Relaxed structures from a DFT study of interstitial Zn at the P core of the Lomer edge dislocation in GaP (F-43m)

They can include metastable forms and reference structures, such as a clean host or a free molecule. Learned potentials proposed many of the starting structures, and made any amorphous part.

The defect in the dipole's cell (Ga280P280Zn, charge -1, net moment 1 μB), relaxed in r2SCAN:
561
Lattice="19.1433 -19.3605 -1.9294 19.1434 19.3605 1.9258 0 0 15.4207" pbc="T T T"
Ga 19.216 -17.286 -0.018
P 21.22 -15.911 -0.01
P 17.447 -15.808 -0.032
Ga 19.663 -11.765 -0.011
Ga 23.492 -11.812 -0.012
Ga 15.905 -11.68 -0.01
Ga 12.142 -11.523 -0.005
P 25.482 -10.471 -0.015
P 21.594 -10.389 -0.009
P 10.203 -10.269 -0.005
P 14.071 -10.273 -0.007
P 17.815 -10.345 -0.008
Ga 8.294 -6.425 -0.005
Ga 12.113 -6.424 -0.005
Ga 15.862 -6.32 -0.006
Ga 19.579 -6.229 -0.006
Ga 23.439 -6.214 -0.004
Ga 27.384 -6.13 -0.019
Ga 31.296 -6.1 0.004
P 10.204 -5.168 -0.005
P 6.461 -5.033 -0.005
P 13.947 -5.033 -0.005
P 17.643 -4.847 -0.005
P 21.45 -4.834 -0.003
P 25.335 -4.781 0.003
P 33.348 -4.753 0.009
P 29.328 -4.668 0.009
Ga 8.997 -1.196 -0.005
Ga 11.416 -1.195 -0.005
Ga 5.339 -0.793 -0.005
Ga 15.077 -0.792 -0.005
Ga 1.494 -0.711 -0.006
Ga 18.925 -0.715 -0.005
Ga 22.803 -0.672 -0.003
Ga 35.905 -0.659 -0.007
Ga 26.732 -0.587 0.008
Ga 31.996 -0.568 0.026
Ga 34.638 2.213 1.847
P 18.881 -18.623 1.918
Ga 17.615 -14.479 1.917
Ga 21.415 -14.547 1.92
P 23.417 -13.201 1.92
P 19.568 -13.124 1.92
P 15.838 -13.001 1.92
Ga 10.203 -8.978 1.922
Ga 14.06 -8.981 1.921
Ga 17.813 -9.007 1.92
Ga 21.588 -9.003 1.919
Ga 25.465 -9.045 1.909
Ga 29.338 -9.026 1.922
P 8.271 -7.716 1.922
P 12.134 -7.716 1.922
P 15.936 -7.636 1.921
P 19.674 -7.601 1.921
P 23.511 -7.625 1.919
P 27.378 -7.599 1.899
Ga 10.206 -3.888 1.923
Ga 6.585 -3.725 1.922
Ga 13.829 -3.725 1.922
Ga 17.439 -3.489 1.923
Ga 21.236 -3.46 1.925
Ga 25.134 -3.373 1.929
Ga 33.546 -3.331 1.935
P 8.454 -2.434 1.923
P 11.959 -2.434 1.922
P 4.938 -2.129 1.924
P 15.478 -2.13 1.923
P 19.248 -2.065 1.924
P 23.074 -2.034 1.927
P 35.64 -2.018 1.926
P 27.01 -1.926 1.93
Ga 7.878 1.834 1.922
Ga 12.547 1.834 1.922
Ga 3.918 2.019 1.919
Ga 16.512 2.016 1.922
Ga 20.367 2.063 1.921
Ga 24.148 2.121 1.924
Ga 27.704 2.545 1.927
Ga 31.009 2.539 1.937
P 10.212 2.99 1.923
P 6.012 3.335 1.922
P 14.414 3.334 1.923
P 18.356 3.445 1.922
P 22.172 3.496 1.922
P 25.758 3.75 1.923
P 32.95 3.759 1.915
P 29.358 4.092 1.928
Ga 8.271 7.419 1.921
Ga 12.143 7.424 1.922
Ga 16.056 7.562 1.923
Ga 19.894 7.589 1.922
Ga 23.648 7.677 1.922
Ga 27.41 7.835 1.922
P 10.205 8.886 1.923
P 14.061 8.912 1.923
P 17.96 8.973 1.921
P 21.738 9.014 1.921
P 25.48 9.086 1.921
Ga 23.688 13.041 1.921
Ga 19.968 13.135 1.921
Ga 16.1 13.166 1.925
P 18.099 14.535 1.924
P 21.907 14.514 1.922
Zn 28.961 -3.396 1.973
P 31.738 -1.823 1.992
Ga 23.492 -11.808 3.85
Ga 15.904 -11.679 3.85
Ga 12.142 -11.523 3.849
P 25.482 -10.465 3.849
P 21.593 -10.388 3.85
P 10.204 -10.269 3.85
P 14.071 -10.272 3.849
P 17.815 -10.345 3.85
Ga 12.111 -6.426 3.85
Ga 15.855 -6.322 3.849
Ga 19.565 -6.234 3.849
Ga 23.414 -6.224 3.847
P 33.351 -4.768 3.842
Ga 15.07 -0.791 3.85
Ga 1.538 -0.707 3.848
Ga 18.91 -0.713 3.85
Ga 22.777 -0.666 3.85
Ga 36.008 -0.655 3.839
Ga 32.408 -0.4 3.777
P 34.331 0.963 3.813
Ga 33.048 5.078 3.844
Ga 29.35 5.345 3.85
P 27.417 6.554 3.849
P 31.283 6.555 3.847
Ga 17.954 10.364 3.849
Ga 21.734 10.355 3.848
Ga 25.489 10.379 3.849
P 16.027 11.75 3.848
P 23.612 11.724 3.848
P 19.871 11.763 3.848
Ga 22.119 15.872 3.849
P 20.317 17.302 3.85
Ga 19.215 -17.286 3.855
P 21.219 -15.91 3.851
P 17.435 -15.818 3.859
Ga 19.663 -11.765 3.851
Ga 8.293 -6.426 3.85
Ga 27.312 -6.209 3.851
Ga 31.271 -6.121 3.866
P 10.202 -5.168 3.85
P 6.462 -5.033 3.85
P 13.943 -5.033 3.85
P 17.633 -4.847 3.85
P 21.429 -4.837 3.851
P 25.295 -4.792 3.852
P 29.227 -4.794 3.871
Ga 9.002 -1.197 3.85
Ga 11.418 -1.197 3.85
Ga 5.358 -0.792 3.85
Ga 26.695 -0.593 3.856
P 7.448 0.519 3.851
P 12.977 0.517 3.851
P 3.568 0.676 3.85
P 16.869 0.67 3.85
P 20.73 0.719 3.85
P 24.6 0.797 3.856
P 30.508 1.224 3.855
P 28.226 1.256 3.853
Ga 10.21 4.458 3.851
Ga 6.164 4.718 3.85
Ga 14.255 4.719 3.851
Ga 18.149 4.811 3.85
Ga 21.962 4.853 3.851
Ga 25.658 5.072 3.85
P 8.253 5.975 3.851
P 12.164 5.977 3.851
P 16.143 6.163 3.85
P 20.005 6.222 3.85
P 23.721 6.352 3.85
Ga 14.061 10.349 3.851
P 12.129 11.805 3.855
Ga 18.324 15.91 3.851
Ga 29.871 -1.673 4.179
Ga 33.62 -3.348 5.739
P 31.956 -1.709 5.676
P 18.828 -18.635 5.777
Ga 17.614 -14.48 5.79
Ga 21.412 -14.548 5.781
P 23.414 -13.202 5.779
P 19.565 -13.124 5.783
P 15.835 -13.003 5.778
Ga 10.202 -8.978 5.778
Ga 14.058 -8.98 5.778
Ga 17.811 -9.007 5.778
Ga 21.586 -9.003 5.779
Ga 25.458 -9.049 5.789
Ga 29.335 -9.035 5.782
P 8.27 -7.715 5.778
P 12.133 -7.715 5.778
P 15.934 -7.636 5.778
P 19.672 -7.599 5.779
P 23.509 -7.624 5.781
P 27.373 -7.604 5.798
Ga 10.205 -3.889 5.778
Ga 6.587 -3.726 5.779
Ga 13.823 -3.726 5.779
Ga 17.424 -3.491 5.778
Ga 21.198 -3.464 5.778
Ga 25.033 -3.404 5.782
Ga 28.924 -3.39 5.806
P 8.455 -2.433 5.778
P 11.956 -2.434 5.779
P 4.944 -2.128 5.778
P 15.468 -2.129 5.778
P 19.226 -2.063 5.779
P 23.02 -2.032 5.779
P 26.875 -1.959 5.804
P 35.677 -2.016 5.764
Ga 7.877 1.835 5.78
Ga 12.547 1.834 5.779
Ga 3.917 2.019 5.781
Ga 16.512 2.016 5.779
Ga 20.366 2.063 5.78
Ga 24.146 2.123 5.781
Ga 34.62 2.196 5.809
Ga 27.706 2.548 5.772
Ga 31.007 2.543 5.759
P 10.211 2.99 5.78
P 6.011 3.335 5.78
P 14.413 3.334 5.779
P 18.356 3.445 5.779
P 22.171 3.497 5.782
P 25.759 3.75 5.779
P 32.949 3.759 5.774
P 29.357 4.097 5.774
Ga 8.267 7.42 5.78
Ga 12.141 7.424 5.78
Ga 16.056 7.561 5.778
Ga 19.894 7.589 5.778
Ga 23.648 7.678 5.777
Ga 27.41 7.836 5.777
P 10.201 8.885 5.779
P 14.061 8.91 5.778
P 17.96 8.973 5.777
P 21.737 9.015 5.777
P 25.48 9.086 5.777
Ga 23.69 13.039 5.776
Ga 19.971 13.132 5.776
Ga 16.101 13.157 5.774
P 18.106 14.532 5.776
P 21.911 14.514 5.777
Ga 19.189 -17.295 7.707
P 21.2 -15.917 7.705
P 17.396 -15.846 7.71
Ga 19.662 -11.763 7.709
Ga 23.488 -11.812 7.711
Ga 15.901 -11.679 7.705
Ga 12.139 -11.522 7.705
P 25.479 -10.472 7.716
P 21.593 -10.387 7.709
P 10.202 -10.268 7.706
P 14.069 -10.271 7.706
P 17.813 -10.345 7.706
Ga 8.293 -6.425 7.707
Ga 12.111 -6.425 7.706
Ga 15.857 -6.321 7.706
Ga 19.569 -6.232 7.708
Ga 23.417 -6.227 7.713
Ga 27.328 -6.169 7.731
Ga 31.309 -6.116 7.686
P 10.202 -5.168 7.706
P 6.46 -5.033 7.707
P 13.944 -5.032 7.707
P 17.636 -4.847 7.706
P 21.437 -4.836 7.706
P 25.304 -4.791 7.711
P 29.279 -4.714 7.743
P 33.35 -4.748 7.676
Ga 8.997 -1.196 7.707
Ga 11.415 -1.195 7.707
Ga 5.342 -0.792 7.707
Ga 15.072 -0.792 7.707
Ga 1.501 -0.71 7.707
Ga 18.916 -0.714 7.709
Ga 22.787 -0.672 7.712
Ga 35.92 -0.659 7.701
Ga 26.703 -0.588 7.72
Ga 32.038 -0.52 7.681
P 7.438 0.517 7.707
P 12.977 0.516 7.707
P 3.545 0.671 7.707
P 16.873 0.669 7.707
P 20.737 0.717 7.709
P 24.609 0.791 7.714
P 34.134 0.84 7.714
P 28.229 1.247 7.692
P 30.481 1.273 7.696
Ga 10.209 4.457 7.708
Ga 6.161 4.718 7.709
Ga 14.255 4.718 7.707
Ga 18.149 4.811 7.708
Ga 21.962 4.853 7.709
Ga 25.657 5.074 7.705
Ga 33.04 5.08 7.702
Ga 29.351 5.344 7.701
P 8.251 5.974 7.709
P 12.164 5.976 7.707
P 16.143 6.163 7.707
P 20.005 6.222 7.707
P 23.72 6.353 7.706
P 27.417 6.553 7.704
P 31.28 6.558 7.704
Ga 14.068 10.34 7.709
Ga 17.955 10.364 7.705
Ga 21.734 10.355 7.705
Ga 25.489 10.379 7.705
P 16.027 11.75 7.704
P 23.612 11.725 7.705
P 12.133 11.787 7.71
P 19.871 11.764 7.705
Ga 18.35 15.909 7.7
Ga 22.128 15.871 7.704
P 20.333 17.304 7.701
P 18.799 -18.645 9.63
Ga 21.404 -14.553 9.633
Ga 17.602 -14.492 9.631
P 23.408 -13.208 9.635
P 19.556 -13.13 9.632
P 15.832 -13.003 9.631
Ga 10.201 -8.977 9.634
Ga 14.058 -8.979 9.633
Ga 17.812 -9.005 9.634
Ga 21.59 -9 9.636
Ga 25.468 -9.042 9.645
Ga 29.346 -9.027 9.634
P 8.27 -7.715 9.634
P 12.133 -7.714 9.634
P 15.936 -7.635 9.634
P 19.676 -7.599 9.635
P 23.515 -7.623 9.641
Ga 10.204 -3.887 9.633
Ga 6.577 -3.723 9.634
Ga 13.831 -3.723 9.634
Ga 17.451 -3.488 9.633
Ga 21.266 -3.459 9.634
Ga 25.199 -3.386 9.634
Ga 33.479 -3.368 9.616
Ga 29.333 -3.23 9.623
P 8.449 -2.434 9.634
P 11.959 -2.434 9.634
P 4.924 -2.131 9.633
P 15.485 -2.131 9.633
P 19.267 -2.067 9.634
P 23.121 -2.037 9.635
P 35.569 -2.027 9.623
P 27.123 -1.936 9.638
P 31.565 -1.913 9.589
Ga 7.868 1.832 9.635
Ga 12.547 1.833 9.635
Ga 3.901 2.015 9.636
Ga 16.515 2.015 9.635
Ga 20.37 2.06 9.637
Ga 24.152 2.117 9.642
Ga 34.569 2.143 9.643
Ga 27.702 2.541 9.619
Ga 31.002 2.553 9.625
P 10.209 2.988 9.635
P 6.001 3.332 9.635
P 14.415 3.333 9.635
P 18.358 3.443 9.635
P 22.175 3.494 9.638
P 25.759 3.749 9.631
P 32.945 3.759 9.63
P 29.347 4.097 9.628
Ga 8.267 7.416 9.639
Ga 12.143 7.421 9.636
Ga 16.058 7.559 9.635
Ga 19.894 7.589 9.634
Ga 23.648 7.677 9.634
Ga 27.41 7.835 9.632
P 10.203 8.882 9.639
P 14.063 8.907 9.636
P 17.96 8.974 9.633
P 21.738 9.015 9.633
P 25.48 9.086 9.633
Ga 23.688 13.04 9.633
Ga 19.969 13.134 9.633
Ga 16.101 13.163 9.626
P 18.101 14.535 9.627
P 21.908 14.514 9.632
P 27.39 -7.59 9.654
P 17.39 -15.852 11.549
Ga 19.185 -17.297 11.555
P 21.197 -15.92 11.557
Ga 19.665 -11.761 11.554
Ga 23.491 -11.812 11.561
Ga 15.901 -11.678 11.558
Ga 12.138 -11.523 11.559
P 25.483 -10.471 11.566
P 21.595 -10.387 11.56
P 10.201 -10.268 11.561
P 14.068 -10.272 11.559
P 17.813 -10.345 11.559
Ga 8.293 -6.424 11.562
Ga 12.113 -6.423 11.561
Ga 15.863 -6.318 11.561
Ga 19.582 -6.227 11.561
Ga 23.442 -6.213 11.564
Ga 27.374 -6.126 11.564
Ga 31.319 -6.116 11.561
P 10.203 -5.167 11.561
P 6.459 -5.032 11.561
P 13.948 -5.032 11.561
P 17.646 -4.846 11.561
P 21.456 -4.833 11.562
P 25.342 -4.776 11.566
P 33.347 -4.76 11.554
P 29.347 -4.647 11.561
Ga 8.995 -1.195 11.561
Ga 11.415 -1.194 11.561
Ga 5.33 -0.794 11.561
Ga 15.08 -0.793 11.561
Ga 1.477 -0.714 11.56
Ga 18.932 -0.717 11.562
Ga 22.817 -0.676 11.565
Ga 35.877 -0.669 11.556
Ga 26.77 -0.592 11.573
Ga 31.923 -0.594 11.553
P 7.431 0.514 11.561
P 12.981 0.514 11.561
P 3.53 0.666 11.561
P 16.882 0.666 11.561
P 20.755 0.712 11.562
P 24.641 0.781 11.565
P 34.06 0.794 11.552
P 28.23 1.275 11.559
P 30.473 1.279 11.559
Ga 10.209 4.455 11.563
Ga 6.158 4.715 11.563
Ga 14.256 4.717 11.562
Ga 18.15 4.81 11.563
Ga 21.962 4.853 11.563
Ga 25.66 5.071 11.56
Ga 33.037 5.081 11.557
Ga 29.346 5.341 11.559
P 8.25 5.97 11.564
P 12.165 5.974 11.563
P 16.144 6.162 11.563
P 20.005 6.222 11.562
P 23.722 6.351 11.56
P 27.416 6.553 11.56
P 31.275 6.557 11.557
Ga 14.067 10.347 11.56
Ga 17.953 10.367 11.559
Ga 21.733 10.356 11.561
Ga 25.489 10.379 11.561
P 23.612 11.724 11.561
P 12.136 11.811 11.556
P 16.026 11.757 11.557
P 19.87 11.765 11.561
Ga 18.279 15.909 11.556
Ga 22.098 15.873 11.559
P 20.284 17.297 11.557
P 18.821 -18.638 13.484
Ga 21.411 -14.551 13.481
Ga 17.618 -14.474 13.46
P 23.412 -13.207 13.484
P 19.568 -13.122 13.476
P 15.835 -13.003 13.483
Ga 10.203 -8.978 13.489
Ga 14.06 -8.979 13.487
Ga 17.816 -9.005 13.486
Ga 21.595 -8.999 13.487
Ga 25.478 -9.031 13.484
Ga 29.351 -9.022 13.488
P 8.271 -7.715 13.489
P 12.135 -7.715 13.488
P 15.938 -7.635 13.487
P 19.68 -7.598 13.487
P 23.522 -7.618 13.489
P 27.403 -7.574 13.483
Ga 10.204 -3.887 13.489
Ga 6.577 -3.723 13.488
Ga 13.832 -3.723 13.488
Ga 17.454 -3.488 13.489
Ga 21.272 -3.458 13.491
Ga 25.211 -3.381 13.499
Ga 33.478 -3.369 13.494
Ga 29.345 -3.25 13.517
P 8.45 -2.434 13.488
P 11.96 -2.434 13.488
P 4.923 -2.131 13.489
P 15.486 -2.131 13.489
P 19.27 -2.068 13.49
P 23.127 -2.037 13.492
P 35.567 -2.027 13.488
P 27.135 -1.936 13.502
P 31.561 -1.92 13.505
Ga 7.868 1.831 13.488
Ga 12.549 1.832 13.489
Ga 3.9 2.014 13.487
Ga 16.517 2.014 13.488
Ga 20.374 2.059 13.489
Ga 24.155 2.116 13.49
Ga 34.558 2.133 13.47
Ga 27.703 2.547 13.497
Ga 31.004 2.551 13.495
P 10.209 2.986 13.489
P 6.001 3.33 13.489
P 14.416 3.332 13.489
P 18.361 3.442 13.489
P 22.178 3.493 13.488
P 25.759 3.751 13.489
P 32.945 3.759 13.482
P 29.351 4.098 13.489
Ga 8.272 7.419 13.49
Ga 12.144 7.424 13.489
Ga 16.057 7.562 13.488
Ga 19.893 7.591 13.488
Ga 23.648 7.676 13.487
Ga 27.41 7.833 13.489
P 10.208 8.887 13.491
P 14.063 8.913 13.489
P 17.959 8.976 13.488
P 21.738 9.014 13.487
P 25.481 9.084 13.488
Ga 23.686 13.042 13.487
Ga 19.965 13.137 13.487
Ga 16.104 13.16 13.487
P 18.093 14.536 13.486
P 21.904 14.515 13.487
P 7.437 0.516 15.417
P 12.98 0.515 15.416
P 3.542 0.67 15.416
P 16.878 0.667 15.416
P 20.746 0.714 15.416
P 24.622 0.791 15.416
P 34.109 0.827 15.397
P 28.234 1.26 15.422
P 30.482 1.269 15.42
Ga 10.211 4.456 15.415
Ga 6.163 4.716 15.414
Ga 14.256 4.718 15.416
Ga 18.149 4.811 15.415
Ga 21.962 4.852 15.415
Ga 25.657 5.073 15.417
Ga 33.039 5.08 15.41
Ga 29.35 5.34 15.42
P 8.254 5.972 15.416
P 12.165 5.976 15.416
P 16.143 6.164 15.416
P 20.005 6.222 15.415
P 23.721 6.352 15.415
P 27.418 6.551 15.417
P 31.278 6.558 15.413
Ga 14.067 10.348 15.416
Ga 17.953 10.368 15.416
Ga 21.733 10.356 15.414
Ga 25.489 10.38 15.415
P 23.612 11.725 15.414
P 12.141 11.809 15.422
P 16.026 11.757 15.417
P 19.87 11.765 15.414
Ga 18.277 15.911 15.417
Ga 22.097 15.874 15.415
P 20.283 17.297 15.415
